DFT results

| crystal | symmetry | case | functional | remark | result |
|---|---|---|---|---|---|
| free-standing HfO2 slab (parent phase: non-polar orthorhombic Pbcn, orientation: (110), cation layers: 4) | - | indexed on a 4.9 × 5.7 × 5.2 Å cell, with 2 H2O taken up on each face per 39 Å² cell | one-shot HSE06 on r2SCAN+rVV10 orbitals and geometries | the same calculation in r2SCAN+rVV10 missed its lab check | specific surface energy (mean of both faces, relative to the crystal and free H2O at 0 K) 0.0 J m-2; total-energy change on adsorption per H2O added to the pristine slab (negative if stabilizing) -1.814 eV |
| SiN:H (amorphous, H content 20 at.%, model Si44N62H26) | - | reaction Si-N + H2O → Si-OH + H-N of one molecule with one Si-N bond, at one 1.79 Å bond picked for a low transition state and for a low product, with the attacked Si bonded to 1 H and 3 N, and the leaving N to 1 H and 2 Si at angles of 109° and 136° to the bond | PBE0-D3(BJ) on r2SCAN+rVV10 geometries | barely checked against measurements; the glass is a bond-switching model; probably about 0.2 eV too low, to judge by coupled cluster on molecules; includes a lasting rearrangement of the glass | relative TS energy ΔETS (w.r.t. the gas-phase reactant and guest-free glass) -0.04 eV |
| gaseous CHCl2I | - | name: dichloroiodomethane | ωB97M-V//ωB97X-D3(BJ) | - | energy of the optimised cation relative to the vertically ionised molecule -0.16 eV; E_anion(relaxed, weakly bound fragments) − E_anion(neutral geometry) -1.36 eV |
| single gas-phase pair of neutral He and Nb atoms | - | lowest electronic state found, relative to the separate atoms | scalar-relativistic PBE0 | not checked against measurements | E_int at R = 2.2 Å 0.078 eV |
| α-Si3N4 | P31c | vanadium (V, which isn't a vacancy) on Si's site, on the 6c site with 4 N neighbours at a mean 1.74 Å | r2SCAN | - | on-site magnetic moment of V in the -2 charge state, integrated over the PAW sphere 2.41 μB |
| bare C54-phase TiSi2(001) | - | surface Si atom (bonded to 3 Si and 4 Ti, and to C of the adsorbate; 0.2 Å above the adsorbate-free surface's top heavy atom) beside intact adsorbed acetylacetone (enol), coverage 0.64 per nm² | r2SCAN ΔSCF on r2SCAN+rVV10 geometries | its lab check passed, but had no case like this; the thin slab distorts; the surface is metastable, as it has a lower form | Si 2p3/2 core-level binding energy relative to EF (calibrated against one experimental peak) 99.40 eV; Si 2p3/2 binding energy shift relative to the substrate peak 0.43 eV; initial-state contribution to the Si 2p3/2 core-level shift relative to the substrate peak 0.40 eV; ΔBE_final(Si 2p3/2) vs. substrate peak 0.03 eV |
| amorphous InGaZnO4 (cooled at 270 K/ps) | - | O atom (bonded to 1 In and 2 Ga; 2.48 Å from the defect) at interstitial H (charge -1; as a hydroxyl; nearest metals Ga at 2.5 Å, Ga at 2.6 Å, Zn at 2.6 Å, Ga at 2.8 Å and Zn at 2.9 Å) | LAK on r2SCAN geometries | such values missed their lab check; a learned potential made the glass; it may ionize in a larger cell; metals trap two of the electrons, and in HSE06 such forms are almost never as stable as charge +1 | NQCC C_Q for ¹⁷O 4.60 MHz |
| wurtzite AlN with Ca on 2.08% of the cation sites and O on 2.08% of the anion sites | - | stress-free, one quasi-random Al47CaN47O cell | HSE06 | the same calculation in r2SCAN+rVV10 missed its lab check | high-frequency relative permittivity ε∞ perpendicular to c 4.13; high-frequency dielectric constant parallel to the c axis 4.30 |
| amorphous SiO2 with 4.1 OH/nm² | - | tetrakis(ethylmethylamido)hafnium adsorbed on a full inhibitor layer of trimethoxy(propyl)silane (bound by Si(nPr)(OMe)3 + H* → SiC5H13O2* + CH4O; 2.8 per nm²), less one molecule per cell,, 1.45 nm² cell | optB88-vdW//r2SCAN+rVV10 | not checked against measurements; crowded by its periodic images; one patch of a glass that a learned potential made; the slab has a lower form | adsorption energy for molecular (undissociated) adsorption, negative if favorable -1.64 eV |
| diffusion of the As interstitial or interstitialcy along the Σ5 (001) twist grain boundary in diamond-cubic Si | - | charge 0 | r2SCAN | not checked against measurements | diffusion barrier along [310] 1.97 eV; diffusion barrier along [-130] 2.08 eV; migration barrier along the easiest direction, referenced to bulk 1.81 eV; migration barrier in the easiest direction minus the bulk's, plus the segregation energy -0.27 eV |
| amorphous MoO3 with 4.1 OH per nm² (a model of molybdenum's native oxide) | - | reaction O-[C6H11]* + MoO2Cl2 → O-MoOCl2(O[C6H11])* at a full inhibitor layer of 3-hexyne (bound by hexyne + H* → C6H11*; 2.7 per nm²), 1.46 nm² cell, gas at 10 Pa | transition-state theory on rev-vdW-DF2//r2SCAN+rVV10 | not checked against measurements; one patch of a glass that a learned potential made; the product can fall back, so it assumes a further step that takes 1 s; with estimated vibrations | common logarithm of the net per-site reaction rate in s⁻¹ at 250 °C, competition from other reactions ignored -8.9; common logarithm of the net per-site reaction rate in s⁻¹ at 400 °C, competition from other reactions ignored -9.6; common logarithm of the net per-site reaction rate in s⁻¹ at 550 °C, competition from other reactions ignored -10.4 |
| aqueous cleavage of the Si-N bond of SiCl(OH)2-NHSiH3 (a cluster model of nitride with leftover Cl) by water | - | 3 further explicit waters, in pure water, associative path | ωB97M-V/SMD//B3LYP-D4 | this method missed its lab check; ωB97M-V's Si-N barriers are far below those from measured etch rates | gas-phase electronic contribution to the activation free energy at 25 °C 31.5 kJ/mol; implicit solvation contribution to the free energy barrier at 25 °C -41.7 kJ/mol; zero-point energy contribution to the Gibbs free energy of activation at 25 °C 15.9 kJ/mol; thermal enthalpy term in the activation free energy at 25 °C -5.2 kJ/mol; entropic contribution (−TΔS‡) to the Gibbs free energy of activation at 25 °C 56.3 kJ/mol |